DFT results

At the r2SCAN+SOC level, L12 Cu3Ag shows a ΔHf of 0.10 eV per atom.
At the PET-OMat-S (machine-learned potential) level, FeRhPdGa (F-43m) shows a ΔHf of -0.35 eV per atom.
According to DFT-HSE06, Fe3Co4Mn3 (P3m1) (remark: doubtful: it includes the strain energy of another functional's geometry) has a ΔHf of 0.11 eV per atom.
According to WC, ScMg2SbO6 (R3) (remark: doubtful: it includes the strain energy of another functional's geometry) has a ΔHf of -2.54 eV per atom.
At the DFT-PBEsol level, BiLa6SbO6 (Cm) shows a ΔHf of -2.87 eV per atom.
According to DFT-HSE06, Mg2PbF6 (P-31m) has a ΔHf of -3.27 eV per atom.
At the DFT-r2SCAN level, K3O4F (I4/mmm) shows a ΔHf of -1.35 eV per atom.
According to DFT-r2SCAN, Cd3Mg2SSe4 (R3m) has a ΔHf of -1.04 eV per atom.